crystal	space group	method	avg. Im ε_inter for λ from 800 to 2500 nm
Cu4Ag	P4/nmm	DFT (r2SCAN)	6.9
ZrRh2Ge	Cmcm	DFT (r2SCAN)	25
Ga3Zn13	Amm2	DFT (r2SCAN)	18
Co2USi2	I4/mmm	DFT (r2SCAN)	24
Y2Ru5Al9	I4/mmm	DFT (r2SCAN)	20
Be2Pa3Si4	C2/m	DFT (r2SCAN)	42
Mn2TiB4	Immm	DFT (r2SCAN)	32
CrSi2-type NbGe2	-	DFT (r2SCAN)	24
Pd7Al2Sn	I4/mmm	DFT (r2SCAN)	50
MgNi2In2	P-3m1	DFT (r2SCAN)	16
Al3Ni4Hf	R-3m	DFT (r2SCAN)	26
Y3Si5	Fdd2	DFT (r2SCAN)	31
InPtZr2	P4/mmm	DFT (r2SCAN)	36
MgLa2Sr	P4mm	DFT (r2SCAN)	44
SnIr5Ca2Si2	P4/mbm	DFT (r2SCAN)	41
Ir4CaSi2	P4_2/mnm	DFT (r2SCAN)	26
Pd8Al2Sb	Imm2	DFT (r2SCAN)	32
Ti3Hf2Sc	P-62m	DFT (r2SCAN)	38
SnYbEu	P6_3/mmc	DFT (r2SCAN)	20
In4Zr5Mg	P4/mmm	DFT (r2SCAN)	26
ordered ZnIn0.5Ga4.5	P6/mmm	DFT (r2SCAN)	103
InNbTi	C2/m	DFT (r2SCAN)	39
ScPdAg2	F-43m	DFT (r2SCAN)	21
Au6Al2Sn	C2/m	DFT (r2SCAN)	51
Sc2GeTe	P6_3/mmc	DFT (r2SCAN)	13
SnZnZr4	P4/mcc	DFT (r2SCAN)	36
SnZn16Sc2	R3m	DFT (r2SCAN)	47
AlTiGe	P4/nmm	DFT (r2SCAN)	16
Ti2GaAl6	C2/m	DFT (r2SCAN)	46
W3NbTe6Se2	Pmm2	r2SCAN+rVV10	1.7
In3ZnCu8	R3m	DFT (r2SCAN)	25
Pb5Sr3Li6	Immm	DFT (r2SCAN)	21